Computed values

At the GGA-PBE level, monoclinic Al2Ga3Mn5 [C2/m] shows a net magnetization of 1.22 μ_B/atom. At the LAK level, rhombohedral europium(II) carbonate [R3m] shows a net magnetization of 1.40 μ_B/atom. According to MS2, tetragonal Co3Ni3Ru2 [P-4m2] has a net magnetization of 1.19 μ_B/atom. At the WC level, trigonal MnP2V [P-3m1] shows a net magnetization of 0.29 μ_B/atom.